Calculated properties

crystal; symmetry; case; functional; remark; result
a stack of amorphous SiO2 between TaN(001) electrodes with 4.0 more O per nm²; -; interface 2; LAK; "one small model of the interface; the same calculation in HSE06 failed its lab check on electron barriers"; energy separation of the Fermi level above the oxide valence band maximum 3.54 eV
(1,5-cyclooctadiene)(ethylcyclopentadienyl)iridium adsorbed on bare Cu(111); -; molecular adsorbate, areal density 0.67 nm⁻²; r2SCAN+rVV10; -; "shortest H(adsorbate)-Cu(surface) bond length 2.13 angstrom; largest change in d(C–H) from the free to the adsorbed molecule 0.018 angstrom; largest change in d(Ir–C) from the free to the adsorbed molecule -0.012 angstrom"
gaseous Zn(EtCp); -; name: (ethylcyclopentadienyl)zinc; ωB97X-D3(BJ); -; "shortest Zn–C bond length (central atom to ligand) 2.296 angstrom; largest Zn–C separation between centre and ligand 2.308 angstrom"
a-Ga-Zn-O (cation ratio Ga:Zn = 5:1); -; "Ga atom (neighbours O at 1.89, 1.89 and 1.91 Å; H at 1.84 Å; nearest metal Ga at 2.63 Å; 1.7 Å from the defect) at an O vacancy holding one H (charge 0; as H on metal; the missing O was bonded to 3 Ga; nearest metals Ga at 1.7 Å, Ga at 1.9 Å, Ga at 2.1 Å, Ga at 3.4 Å and Ga at 3.5 Å)"; DFT (r2SCAN); "not checked against measurements; a learned potential made the glass; it may ionize in a larger cell; this method's Ga and In couplings were 30 to 70% too small in two measured radicals; the isotropic part lacks core polarization; this form is never the stable one in HSE06"; "⁶⁹Ga isotropic HFC constant 838 MHz; gallium-69 principal hyperfine value of least magnitude 805 MHz; principal ⁶⁹Ga hyperfine coupling constant of intermediate magnitude 809 MHz; ⁶⁹Ga hyperfine principal value (largest in magnitude) 901 MHz"
SiH2Br* → SiHBr* + H* on the Si-terminated NbSi2(10-12) surface; -; -; rev-vdW-DF2; not checked against measurements; reaction energy relative to isolated adsorbed species, without coadsorbate interactions -0.35 eV
charge-compensated Y/Sc co-doped polar orthorhombic ZrO2 (Pca2_1) with Y on 6.25% and Sc on 6.25% of cation sites and vacancies on 3.12% of O sites; -; zero stress, one Zr28Y2Sc2O62 special quasirandom structure (SQS); r2SCAN+rVV10; "not checked against measurements; a more distorted form of the stress-free polar phase is lower"; average high-frequency dielectric constant ε∞ 4.90
Si(OH)3-OSi(OH)3 cluster model of SiO2 at the first transition state of silicon–oxygen bond scission by OH⁻ in water; -; "1 further explicit water, etchant at 1 mol/L, associative path; at this point: Si-O forms"; B3LYP-D4/C-PCM; -; "Si(central)–O(leaving) bond length 1.649 angstrom; imag. freq. (abs. value) 223 1/cm; internuclear distance of the nascent Si–O bond 2.314 angstrom; ∠(incoming group···central atom–leaving group) 83 °"
bare NiSi(010), in the setting Pnma, whose b is the shortest axis versus amorphous SiO2 with 4.1 OH per nm²; -; "initial uptake of HfCl4 after the inhibitor (dimethylamino)trimethylsilane (100 Pa; a layer with a one-molecule gap in each cell wherever it stays, which leaves NiSi(010) with none), at 10 Pa precursor"; transition-state theory on optB88-vdW//r2SCAN+rVV10 (no better than guessing on published processes); "r2SCAN+rVV10 missed its lab check on sticking probabilities; first steps on ideal surfaces, not a film's selectivity; one patch of a glass that a learned potential made; the limits are for a further step that takes 1 s or no time; the slab has a lower form; this approach missed its lab check on selectivity; uptake on NiSi(010) may be too high; uptake on SiO2 may be too high"; "lower bound on log₁₀(r_NiSi(010)/r_SiO2) at 150 °C -2.8; lower bound on log₁₀(r_NiSi(010)/r_SiO2) at 250 °C -4.9; upper-bound log10 uptake-rate ratio NiSi(010)/SiO2 at 150 °C 0.4; upper-bound log10 uptake-rate ratio NiSi(010)/SiO2 at 250 °C 1.0"
RuCp2 adsorbed on Si(100)-(2×1), with one NH2 and one H on each dimer, and every NH2 on the same side of the row; -; coverage 0.85 per nm², intact; r2SCAN+rVV10; not checked against measurements; electronic adsorption energy ΔE_ads, exothermic negative -0.66 eV
H2 on mono-H-terminated Ge(100)-(2×1), both dimer atoms carrying one H each; -; molecular adsorbate, areal density 0.78 nm⁻²; r2SCAN+rVV10; -; "smallest interatomic distance between non-bonded adsorbate H and surface Ge atoms 3.42 angstrom; largest-magnitude change in H-H bond length on adsorption (signed) 0.003 angstrom"
TiSi2; Fddd; free-standing 1.7 nm thick (001) film, with a the shortest axis and c the longest, 8 atomic layers, with 5.1 N atoms/nm² adsorbed in an ordered layer on the top face; DFT (r2SCAN); "not checked against measurements; magnetic here, unlike the bulk, perhaps spuriously"; adsorption energy per N atom relative to ½ N2 (negative = bound, no ZPE) -1.57 eV
P42/nmc tetragonal Hf0.5Zr0.5O2 containing 3.12% lutetium and 3.12% tantalum on the metal sites; -; zero stress, one Hf15Zr15LuTaO64 special quasirandom structure (SQS); r2SCAN+rVV10; -; "mean Z* of Lu 3.94 e; mean Z* of Hf 5.33 e; mean Z* of Zr 5.41 e; mean Z* of Ta 6.15 e; mean Z* of O -2.67 e"
MnP-type NiSi(010) / S (7 atoms/nm²) / MnP-type NiSi(010) stack; -; stack order bottom → top, close-packed rows ∥; RPBE; "the same calculation in r2SCAN missed its lab check; an idealized interface"; work of separation along the weakest cleavage plane 0.32 J/m²
atomic O adsorbate on the Si termination of CoSi2(111) after preadsorption of CO to a surface density of 3.6 per nm²; -; 1.12 nm² of surface per periodic cell; RPBE//rev-vdW-DF2; the same calculation in rev-vdW-DF2 missed its lab check on clean surfaces; "formation energy ΔEf with respect to gaseous H2O and H2 0.25 eV; change in E_ads with respect to the pristine surface (positive = less strongly bound) 0.06 eV"
substrate-free HfO2 film with a thickness of 8 cation layers, cut parallel to the (011) plane of the polar Pca21 crystal; -; polar axis ∥ c, 1×2 cell (74 Å²), OH⁻ adsorption on the (+) face and H⁺ adsorption on the (−) face, 1 each per cell; r2SCAN+rVV10; not checked against measurements; Δd_7,8/d_bulk (cation layers counted from the positive-polarization face) -13.0 %
gallium nitride; -; Ir-for-Ga substitution, M_tot = 0 μ_B at q = +2, M_tot = 1 μ_B at q = +1; hybrid DFT (HSE06); -; "E(2+/+) - E_VBM 1.36 eV; E_CBM - E(2+/+) 1.85 eV"
clean Si(001)-2×1; -; neutral Ge atom on Si's site, 2.36 nm² cell; HSE06-D3(BJ)//r2SCAN+rVV10; r2SCAN+rVV10 missed its lab check; "segregation energy to the first (top) atomic layer from the 9th (negative = energetically favored) -0.33 eV; ΔE_seg (L9 → L2), <0 favourable -0.02 eV; segregation energy from the ninth to the third atomic layer (between the dimer rows), negative if favourable -0.04 eV; ΔE(9→3) under a dimer row, negative when favorable 0.05 eV; segregation energy from the ninth to the fourth atomic layer (between the dimer rows), negative if favourable -0.04 eV; segregation energy from the ninth to the fourth atomic layer (under a dimer row), negative if favourable 0.03 eV"
a-InGaZnO4 (cooling rate 3 K/ps); -; O atom (bonded to 1 In and 3 Zn at 1.90 to 2.17 Å), undefected host, quenched structure no. 4; DFT (r2SCAN); "such values missed their lab check; a learned potential made the glass"; "¹⁷O quadrupolar coupling constant C_Q -1.04 MHz; EFG asymmetry parameter η 0.85"
first transition state (TS1) in the aqueous reaction of H2O with Ge(OH)3-SnH3 (GeSn model cluster, Ge-Sn bond cleavage); -; "3 further explicit waters, in pure water, associative path; at this point: Ge-O forms and 2 H transfers"; ωB97M-V/SMD//B3LYP-D4; -; "Wiberg bond index of the Ge–Sn bond to the leaving group 0.87; IAO-derived charge of the germanium center 1.25 e; IAO partial charge of the leaving tin atom 0.51 e; WBI(Ge–O, forming) 0.46"
Br-transfer step from adsorbed MoBr3 to the Mo(110) surface, MoBr3* → MoBr2* + Br*; -; -; harmonic transition-state theory on r2SCAN+rVV10//rev-vdW-DF2; "the same calculation in rev-vdW-DF2 missed its lab check on barriers; no saddle, as the path falls straight to the products; a reactant or product has no intact minimum; further bonds break past the saddle"; log10 of the reverse reaction rate per site in s⁻¹ at unit coverages and 300 °C 8.4
gaseous butane; -; "C atom (bonded to 3 H and C; one of 2 alike), free gas-phase molecule"; r2SCAN on r2SCAN+rVV10 geometries; -; "ground-state partial charge on C from Bader analysis 0.07 e; Bader charge of C with the core hole (hole charge included) -1.11 e"
the gas-phase dissociation VEtCl3 → VEtCl2 + Cl; -; -; B2GP-PLYP-D3(BJ)//ωB97X-D3(BJ); "not checked against measurements; spin-contaminated"; bond dissociation energy at 0 K 3.33 eV
boron nitride; F-43m, cubic; La-for-B substitution, neutral defects at 1e20 cm⁻³; PBEsol (partly with r2SCAN force constants) + T-matrix and Boltzmann transport; "the same calculation in r2SCAN missed its lab check; from a small supercell, whose images affect the defect strongly"; "κL (300 K, boundary MFP 20 nm) 53.8 W/(m·K); κL (300 K, boundary MFP 100 nm) 122 W/(m·K); κL (300 K, boundary MFP 1000 nm) 191 W/(m·K)"
cyclo[CH2CH2CH2CHCH] adsorbed on Sc/Si-terminated ScSi(010) (axes c < a < b); -; -; rev-vdW-DF2; the program warned about an electronic state; "ΔZPVE on adsorption -0.07 eV; adsorbate net charge from Bader charge analysis -0.96 e; ΔΦ upon adsorption (1 adsorbate per 1.16 nm²) 0.27 eV; highest adsorbate normal-mode frequency (harmonic approximation) 2980 1/cm"
intermetallic Mo3Al; Pm-3n, cubic; chlorine trapped by the molybdenum vacancy, Cl coordinated by 3 Al and 6 Mo, vacancy formation energy included, Cl from HCl releasing H2, removed Mo referenced to elemental Mo; PBEsol on rescaled r2SCAN geometries; not checked against measurements; "solution energy E_sol excluding zero-point energy 4.40 eV; impurity solution energy after r2SCAN zero-point correction 4.39 eV"
gas-phase abstraction Al(CH3CH(CH3)O)(CH3)2 + CH3 → Al(CH3C(CH3)O)(CH3)2 + CH4; -; -; transition-state theory with Eckart tunneling on ωB97M-V//ωB97X-D3(BJ); -; "log₁₀ of the rate coefficient in cm³ molecule⁻¹ s⁻¹ at 100 °C in the high-pressure limit -17.4; log₁₀ of the rate coefficient in cm³ molecule⁻¹ s⁻¹ at 200 °C in the high-pressure limit -16.6; log₁₀ of the rate coefficient in cm³ molecule⁻¹ s⁻¹ at 300 °C in the high-pressure limit -16.0; log₁₀ of the rate coefficient in cm³ molecule⁻¹ s⁻¹ at 400 °C in the high-pressure limit -15.5"
Ta-substituted SnO2 (P42/mnm, Sn-site dopant fraction x = 6.25%, N_Ta = 1.7×10²¹ cm⁻³); -; neutral dopants arranged periodically, fixed undoped r2SCAN cell, without spin-orbit interaction; HSE06 on r2SCAN geometries; not checked against measurements; Fermi level relative to the conduction band minimum of the undoped host at the same electron concentration with a jellium background 1.672 eV
phosphosilicate glass (PSG) with P:Si = 1:8 (Si32P4O74 model); -; one HF molecule, single-cell bottleneck, center-to-nearest-atom distance 2.12 Å in the pristine glass, closest approach 1.96 Å between H and O; r2SCAN+rVV10; "not checked against measurements; the glass is a bond-switching model; a lower path may be missing"; "permeation energy barrier ΔE_perm (top of the easiest pathway through the glass, with the free gas as zero) -0.11 eV; energy barrier for diffusion along the easiest path through the glass (highest point minus lowest-energy site) 0.69 eV; ΔZPE (permeation barrier) 0.06 eV"
C40 VSi2; P6222; r2SCAN structure; LAK + Boltzmann transport with a constant relaxation time; the same calculation in r2SCAN missed its lab check on Hall coefficients for a constant mean free path; "ordinary low-field Hall coefficient RH for B ∥ a at 295 K (negative for electrons) -3.40 ×10⁻¹⁰ m³/C; ordinary weak-field Hall coefficient at 295 K with the field along the c axis (negative for electron-like carriers) 2.21 ×10⁻¹⁰ m³/C; direction-averaged ordinary low-field Hall coefficient RH at 295 K (negative for electrons) -1.53 ×10⁻¹⁰ m³/C"
ligand redistribution Rh(CH2CHCH2)3(g) + BH3(g) → RhH(CH2CHCH2)2(g) + BH2CH2CHCH2(g); -; -; PBE0-D3(BJ)//ωB97X-D3(BJ); "not checked against measurements; a lower saddle may exist"; enthalpy of the singlet transition state for step 2 of 2 relative to the separated reactants at 298 K -34.2 kJ mol⁻¹
amorphous Si3N4 with 4.3 NH2 and 4.3 NH per nm²; -; "reaction N-H* + Ru(cymene)(chd) → N-Ru(cymene)(chd·H)* (Ru(cymene)(chd) = (1,3-cyclohexadiene)(p-cymene)ruthenium) at a full inhibitor layer of acetic acid (bound by AcOH + NH2* → C2H3O2* + NH3; 4.3 per nm²), less one molecule per cell,, 1.16 nm² cell, gas at 10 Pa"; transition-state theory on r2SCAN+rVV10; "not checked against measurements; a spectator ligand has slipped on or left its metal; an unconfirmed saddle; its edge-sharing tetrahedra may be unusually reactive; one patch of a glass that a learned potential made; the product can fall back, so it assumes a further step that takes 1 s; the slab has a lower form; with estimated vibrations"; "log₁₀ of the net reaction rate per surface site (s⁻¹) at 150 °C, side reactions ignored -18.0; log₁₀ of the net reaction rate per surface site (s⁻¹) at 250 °C, side reactions ignored -17.4; log₁₀ of the net reaction rate per surface site (s⁻¹) at 350 °C, side reactions ignored -17.0"
a-SiO2 with a surface OH coverage of 4.1 per nm²; -; "reaction O-H* + Hf(OtBu)4 → O-Hf(OtBu)3* + tBuOH (Hf(OtBu)4 = tetrakis(tert-butoxo)hafnium) at a full inhibitor layer of bis(dimethylamino)dimethylsilane (bound by SiMe2(NMe2)2 + H* → SiC4H12N* + C2H7N; 2.1 per nm²), 1.45 nm² supercell, gas pressure 10 Pa"; transition-state theory on r2SCAN+rVV10; "not checked against measurements; crowded by its periodic images; one patch of a glass that a learned potential made; the slab has a lower form; with estimated vibrations"; "log₁₀ of the net reaction rate per surface site (s⁻¹) at 150 °C, side reactions ignored -14.2; log₁₀ of the net reaction rate per surface site (s⁻¹) at 250 °C, side reactions ignored -12.7; log₁₀ of the net reaction rate per surface site (s⁻¹) at 350 °C, side reactions ignored -11.7"